Calculated properties

1. OSrY (space group #12), (001)-oriented surface, 7.8 Å slab: r²SCAN mean distance to the nearest neighbour 2.783 Å, distance between the film's outermost nuclei 5.750 Å, shortest distance between two atoms 2.155 Å
2. CoLaSr (space group #63), (001)-oriented surface, 9.8 Å slab: r²SCAN mean distance to the nearest neighbour 2.778 Å, distance between the film's outermost nuclei 8.649 Å, shortest distance between two atoms 2.332 Å
3. IrTiZn₂ (space group #216), (110)-oriented surface, 12.9 Å slab: r²SCAN mean distance to the nearest neighbour 2.572 Å, distance between the film's outermost nuclei 11.44 Å, shortest distance between two atoms 2.493 Å
4. CdS₃Te₂Zn₄ (space group #44), (010)-oriented surface, 6.1 Å slab: r²SCAN mean distance to the nearest neighbour 2.397 Å, distance between the film's outermost nuclei 4.769 Å, shortest distance between two atoms 2.287 Å
5. AuBaBiPtSb (space group #11), (010)-oriented surface, 9.6 Å slab: r²SCAN mean distance to the nearest neighbour 2.870 Å, distance between the film's outermost nuclei 8.121 Å, shortest distance between two atoms 2.588 Å
6. AuCaSnY (space group #216), (110)-oriented surface, 7.8 Å slab: r²SCAN mean distance to the nearest neighbour 3.064 Å, distance between the film's outermost nuclei 5.673 Å, shortest distance between two atoms 2.897 Å
7. GaScY (space group #62), (001)-oriented surface, 8.2 Å slab: r²SCAN mean distance to the nearest neighbour 2.834 Å, distance between the film's outermost nuclei 6.694 Å, shortest distance between two atoms 2.746 Å
8. Ni₂SeTe₂ (space group #2), (001)-oriented surface, 9.9 Å slab: r²SCAN mean distance to the nearest neighbour 2.422 Å, distance between the film's outermost nuclei 7.844 Å, shortest distance between two atoms 2.329 Å
9. Cu₂GdGe₂ (space group #139), (100)-oriented surface, 6.0 Å slab: PBEsol mean distance to the nearest neighbour 2.506 Å, distance between the film's outermost nuclei 4.450 Å, shortest distance between two atoms 2.352 Å
10. B₂GaP₂Sb (space group #156), (112̄0)-oriented surface, 9.0 Å slab: r²SCAN mean distance to the nearest neighbour 2.059 Å, distance between the film's outermost nuclei 8.080 Å, shortest distance between two atoms 1.901 Å
11. BiSb₃Se₄Te₂ (space group #8), nanosheet, layer count 1: HSE06+D3 mean distance to the nearest neighbour 2.780 Å, height between the outermost atoms 7.270 Å, lattice constant a 4.093 Å, lattice constant b 7.176 Å
12. NiAg2Zn5 (space group I4/mmm), (100) surface, 4.0 Å film: r²SCAN mean distance to the nearest neighbour 2.516 Å, distance between the film's outermost nuclei 2.586 Å, shortest distance between two atoms 2.408 Å
13. ordered ZnS₀.₈Se₀.₂ (space group #119), (100)-oriented surface, 5.7 Å slab: r²SCAN mean distance to the nearest neighbour 2.293 Å, distance between the film's outermost nuclei 4.307 Å, shortest distance between two atoms 2.258 Å
14. In₂Ir, slab cut parallel to the (110) plane, ≈9 Å thick, In → Zn substitution at the outermost In sites: PBEsol mean distance to the nearest neighbour 2.573 Å, height between the outermost atoms 6.243 Å, distance from a replaced site to the nearest atom of the rest of the film 2.546 Å
15. TiPt2Al (space group P4/mmm), (110) surface, 4.0 Å film: r²SCAN mean distance to the nearest neighbour 2.640 Å, distance between the film's outermost nuclei 2.229 Å, shortest distance between two atoms 2.619 Å
16. Ag3Cu4 (space group I4/mmm), (100) surface, 7.1 Å film: r²SCAN mean distance to the nearest neighbour 2.546 Å, distance between the film's outermost nuclei 6.195 Å, shortest distance between two atoms 2.383 Å
17. BeTlBr3 (space group C2/m), (001) surface, 5.4 Å film: HSE06 mean distance to the nearest neighbour 2.372 Å, distance between the film's outermost nuclei 2.626 Å, shortest distance between two atoms 2.135 Å
18. Ni₂Si, slab cut parallel to the (100) plane, ≈8 Å thick, Ni → Co substitution at the outermost Ni sites: PBEsol mean distance to the nearest neighbour 2.243 Å, height between the outermost atoms 6.927 Å, distance from a replaced site to the nearest atom of the rest of the film 2.266 Å
19. RhAs2 (space group P21/c), (001) surface, 5.6 Å film: PBEsol mean distance to the nearest neighbour 2.362 Å, distance between the film's outermost nuclei 3.390 Å, shortest distance between two atoms 2.335 Å
20. Cd₄STe₄Zn (space group #160), (112̄0)-oriented surface, 4.4 Å slab: HSE06 mean distance to the nearest neighbour 2.621 Å, distance between the film's outermost nuclei 2.982 Å, shortest distance between two atoms 2.462 Å
21. B2 PtSc (space group #221), (110)-oriented surface, 13.8 Å slab: r²SCAN mean distance to the nearest neighbour 2.776 Å, distance between the film's outermost nuclei 11.67 Å, shortest distance between two atoms 2.678 Å
22. AsClNbO₅Rb (space group #129), (100)-oriented surface, 10.0 Å slab: HSE06 mean distance to the nearest neighbour 1.908 Å, distance between the film's outermost nuclei 9.818 Å, shortest distance between two atoms 1.621 Å
23. TiCo2NiSi2 (space group Pmn21), (100) surface, 5.4 Å film: r²SCAN mean distance to the nearest neighbour 2.266 Å, distance between the film's outermost nuclei 3.961 Å, shortest distance between two atoms 2.192 Å
24. Al₂OY₆ (space group #225), (111)-oriented surface, 21.8 Å slab: r²SCAN mean distance to the nearest neighbour 2.585 Å, distance between the film's outermost nuclei 19.50 Å, shortest distance between two atoms 2.359 Å
25. W4Ir5Zn (space group P4/mmm), (110) surface, 7.8 Å film: r²SCAN mean distance to the nearest neighbour 2.637 Å, distance between the film's outermost nuclei 6.475 Å, shortest distance between two atoms 2.584 Å
26. GePdZr (space group #62), (001)-oriented surface, 15.4 Å slab: r²SCAN mean distance to the nearest neighbour 2.619 Å, distance between the film's outermost nuclei 14.02 Å, shortest distance between two atoms 2.512 Å
27. Ba₃FeO₆Sb₂ (space group #164), (101̄0)-oriented surface, 5.0 Å slab: r²SCAN (remark: not the ground state) mean distance to the nearest neighbour 2.131 Å, distance between the film's outermost nuclei 4.053 Å, shortest distance between two atoms 1.859 Å
28. NScTi (space group #62), (100)-oriented surface, 5.3 Å slab: r²SCAN mean distance to the nearest neighbour 2.095 Å, distance between the film's outermost nuclei 4.602 Å, shortest distance between two atoms 2.009 Å
29. AsCuO₄ (space group #109), (110)-oriented surface, 9.0 Å slab: r²SCAN mean distance to the nearest neighbour 1.802 Å, distance between the film's outermost nuclei 8.626 Å, shortest distance between two atoms 1.731 Å
30. C₃La₂MoW (space group #8), (010)-oriented surface, 5.1 Å slab: r²SCAN mean distance to the nearest neighbour 2.152 Å, distance between the film's outermost nuclei 3.638 Å, shortest distance between two atoms 1.986 Å
31. AlGaZn₂Zr₂ (space group #187), (112̄0)-oriented surface, 8.5 Å slab: r²SCAN mean distance to the nearest neighbour 2.640 Å, distance between the film's outermost nuclei 6.819 Å, shortest distance between two atoms 2.417 Å
32. CdI₆Sn₂ (space group #12), nanosheet, layer count 1: HSE06+D3 mean distance to the nearest neighbour 3.076 Å, height between the outermost atoms 3.766 Å, lattice constant a 4.431 Å, lattice constant b 23.20 Å